Computed values

## K2GeH2 [P-1], (01-1) surface
r2SCAN results
E$_{surf}$: 0.15 J m⁻²

## platinum hafnium oxide (Pt$_{2}$Hf$_{3}$O$_{10}$) [C2/m, No. 12], (001) face
r2SCAN results
E$_{surf}$: 1.29 J m⁻²

## Si13C14P [R3], (11-20) surface
r2SCAN results
E$_{surf}$: 3.23 J m⁻²

## BaSr$_{2}$(AsO$_{4}$)$_{2}$(01$\bar{1}$5) slab [R$\bar{3}$m, No. 166]
r2SCAN results
E$_{surf}$: 0.68 J m⁻²

## calcium copper phosphide (CaCuP) [P6$_{3}$/mmc, No. 194], (10$\bar{1}$2) face
r2SCAN+rVV10 results
E$_{surf}$: 1.17 J m⁻²

## Fe9AsTe7 [P4mm], (110) surface
r2SCAN results
E$_{surf}$: 0.81 J m⁻²

## cesium bismuth vanadium oxide (Cs$_{3}$Bi$_{2}$V$_{3}$O$_{12}$) [P6$_{3}$, No. 173], (0001) face
r2SCAN results
remark: perhaps lowered by a distortion
E$_{surf}$: 0.28 J m⁻²

## LiMnCuAl intermetallic [F$\bar{4}$3m, No. 216], (331) face
r2SCAN results
E$_{surf}$: 1.41 J m⁻²